[GGA-PBE] PdNiSiGe (space group P21), 2:2 superlattice: mass per unit volume = 7.625 g/cm3, mean NN distance = 2.385 Å, lattice parameter along the a axis = 5.573 Å, b = 6.062 Å, unit-cell edge length c = 6.854 Å, angle β between the conventional lattice vectors a and c = 90.06 °
[r²SCAN] Sn2SeS (space group Pmc21): average electron effective mass = 0.21 m_0
[LAK] carborundum (space group P-6m2) (remark: doubtful): reciprocal of the direction-averaged inverse hole effective mass = 0.774 m_0; vs experimental value: SiC (phase not stated): hole mass = 1 m_e (mean value)
[revPBE] Ru2Pt2GeSi3 (space group Pm): DOS within ~0.4 eV of E_F = 0.237 states/eV per atom
[PBE+D3(BJ)] InGaSTe, nanosheet, 180°-twisted bilayer, S-on-Ga stacking: lattice parameter along the a axis = 3.988 Å, mean NN distance = 2.600 Å, thickness d from the bottommost to the topmost atom = 13.28 Å, vertical separation of the two layer centers = 8.207 Å
[PET-OMat-S (machine-learned potential)] lead cadmium sulfide Pb3CdS4 (space group R-3m): volume per atom = 25 Å³ per atom
[PET-MAD-S 1.6 (machine-learned potential)] LuTlPI, nanosheet (remark: doubtful: it includes the strain energy of another functional's geometry): formation enthalpy = -1.1 eV per atom
[GGA-PBE] Ni-Ta compound NiTa2 (space group Fm-3m) (remark: doubtful: it includes the strain energy of another functional's geometry): formation enthalpy = 0.3 eV per atom
[GGA-PBEsol] TiNbCo2Pt2Al2 (space group Pmmm), 1 + 1 superlattice: volume per atom = 14 Å³ per atom
[GGA-PBEsol] ZnCdSeTe (space group P-4m2), 2:2 superlattice: mass per unit volume = 5.732 g/cm3, mean NN distance = 2.578 Å, lattice parameter along the a axis = 4.277 Å, unit-cell edge length c = 12.18 Å, mean nearest-neighbour (NN) distance of cadmium for a coordination number of 4 = 2.700 Å, mean nearest-neighbour (NN) distance of zinc for a coordination number of 4 = 2.556 Å
[GGA-PBEsol] BaSrZrTiO6 (space group Pm), 1 + 1 superlattice: maximum zone-centre vibrational frequency of the computational cell = 745.3 cm-1
[r²SCAN] potassium tin phosphide KSnP (space group P63mc): formation enthalpy = -0.5 eV per atom
[PET-OMat-S (machine-learned potential)] Co-Ag compound Co3Ag (space group P63/mmc): K_0 = 146 GPa
[GGA-PBE] Hf3ZrSiCN2 (space group P1), 2:2 superlattice: formation enthalpy = -1.2 eV per atom
[MACE-MPA-0 (machine-learned potential)] ScCdInC2 (space group P-4m2): volume per atom = 18 Å³ per atom
[GGA-PBEsol] Er-Sc compound ErSc (space group P-6m2): magnetic moment per atom = 0.9 μB/atom
[r2SCAN+rVV10] tungsten molybdenum sulfide WMoS4 (space group P-6m2): volume per atom = 18 Å³ per atom
[GGA-PBE] Pb2MnSe2Te (space group P3m1): maximum local spin moment = 4.130 Bohr magnetons
[GGA-PBE] ScInGaAlO6 (space group R3), 1:1 superlattice: mass per unit volume = 5.436 g/cm3, mean NN distance = 1.964 Å, lattice parameter along the a axis = 5.210 Å, unit-cell edge length c = 13.74 Å, mean nearest-neighbour (NN) distance of indium for a coordination number of 6 = 2.203 Å, mean nearest-neighbour (NN) distance of scandium for a coordination number of 6 = 2.130 Å
[PET-OMAD-S+D3(BJ) (machine-learned potential)] Cd3ZnTeSSe2 (space group Pm), 1 + 1 superlattice (remark: doubtful: the cells may differ in a second way, such as a distortion that only some of them made, so their differences needn't come from the stated change): formation enthalpy = -0.5 eV per atom
[r²SCAN] magnesium germanium diphosphide (space group I-42d) (remark: doubtful): average electron effective mass = 0.35 m_0
[r2SCAN0] Ge4S2TeSe (space group Pm), 3:3 superlattice: calculated energy band gap = 1.3 eV
[PET-OMAD-S (machine-learned potential)] SnPbSi2Ge4 (space group P3m1), 1:1 superlattice: G_H = 29.64 GPa, E_VRH = 75.78 GPa, second-order elastic constant C11 = 96.97 GPa, second-order elastic constant C12 = 39.33 GPa, second-order elastic constant C13 = 30.64 GPa, second-order elastic constant C33 = 118.1 GPa
[PW91] Li-Ag-Au compound Li2Ag3Au3 (space group P-6m2), 1:1 superlattice: DOS within ~0.4 eV of E_F = 0.265 states/eV per atom